compound	space group	case	method	remark	surface formation energy [J/m^2]
Ba3Ga2	C2/c, No. 15	(110) surface, 18.4 Å thick	rev-vdW-DF2	doubtful: it includes the strain energy of another functional's geometry	0.46
InGa4PAs4	Imm2, No. 44	(010) surface, 8.1 Å thick	PET-MAD-S 1.6 (machine-learned potential)	-	0.65
Sc5RhAu4	P4/mmm, No. 123	(110) surface, 7.0 Å thick	HSE	doubtful: it includes the strain energy of another functional's geometry	1.24
ZrCoSi	P21/m, No. 11	(010) surface, 5.7 Å thick	SG4	doubtful: it includes the strain energy of another functional's geometry	2.73
CdZnS2	I-42d, No. 122	(110) surface, 7.9 Å thick	Stillinger-Weber (force field)	-	1.03
CdHg2SeTe2	Imm2, No. 44	(100) surface, 9.0 Å thick	r2SCAN+D3(BJ)+SOC	doubtful: it includes the strain energy of another functional's geometry	0.31
lithium hexafluoroplumbate	P-31m, No. 162	(11-20) surface, 7.6 Å thick	r²SCAN	doubtful: it includes the strain energy of another functional's geometry	0.93
Ca4Pt3Ag	R-3m, No. 166	(10-10) surface, 7.1 Å thick	r²SCAN	-	0.92
FePd2Ni6	C2/m	(100) surface, 10.2 Å film	vdW-DF-cx	doubtful: it includes the strain energy of another functional's geometry	3.15
YFeF6	C2/m, No. 12	(100) surface, 5.2 Å thick	HSE	doubtful: it includes the strain energy of another functional's geometry	0.76
Sc5AuCu4	P4/mmm, No. 123	(101) surface, 12.7 Å thick	LDA	doubtful: it includes the strain energy of another functional's geometry	1.77
Mg3RhAg2	P4/mmm, No. 123	(110) surface, 11.2 Å thick	r2SCAN+SOC	-	1.20